DFT results

HSE06+SOC gives the InₓGa₁₋ₓP (x = 0.3125)/HgₓZn₁₋ₓSe (x = 0.25) heterojunction, pseudomorphic on Ge(110) (remark: this method failed a lab check: barrier for electrons) a conduction band offset ΔE_c (positive if lower in In₀.₃₁₂₅Ga₀.₆₈₇₅P) of -0.623 eV.

HSE06+SOC gives the InₓGa₁₋ₓAs (x = 0.4375)/AlAs₁₋ₓSbₓ (x = 0.375) heterojunction, pseudomorphic on GaAs(001) a conduction band offset ΔE_c (positive if lower in In₀.₄₃₇₅Ga₀.₅₆₂₅As) of 0.418 eV, a theoretical energy gap of In₀.₄₃₇₅Ga₀.₅₆₂₅As of 0.784 eV and a theoretical energy gap of AlAs₀.₆₂₅Sb₀.₃₇₅ of 1.18 eV.

HSE06+SOC predicts that the InₓGa₁₋ₓAs (x = 0.25)/AlₓGa₁₋ₓAs (x = 0.5) heterojunction, pseudomorphic on GaAs(001) has a conduction band offset ΔE_c (positive if lower in In₀.₂₅Ga₀.₇₅As) of 0.613 eV, a valence band offset ΔE_v (positive if lower in Al₀.₅Ga₀.₅As) of 0.394 eV, a theoretical energy gap of In₀.₂₅Ga₀.₇₅As of 0.950 eV and a theoretical energy gap of Al₀.₅Ga₀.₅As of 1.96 eV.

HSE06+SOC gives the ZnₓCd₁₋ₓSe (x = 0.5)/Zn₀.₁₈₇₅Mg₀.₈₁₂₅S₀.₁₈₇₅Se₀.₈₁₂₅ heterojunction, pseudomorphic on Zn₀.₆₂₅Cd₀.₃₇₅Se(001) a conduction band offset ΔE_c (positive if lower in Zn₀.₅Cd₀.₅Se) of 0.813 eV, a valence band offset ΔE_v (positive if lower in Zn₀.₁₈₇₅Mg₀.₈₁₂₅S₀.₁₈₇₅Se₀.₈₁₂₅) of 0.771 eV, a theoretical energy gap of Zn₀.₅Cd₀.₅Se of 1.74 eV and a theoretical energy gap of Zn₀.₁₈₇₅Mg₀.₈₁₂₅S₀.₁₈₇₅Se₀.₈₁₂₅ of 3.33 eV.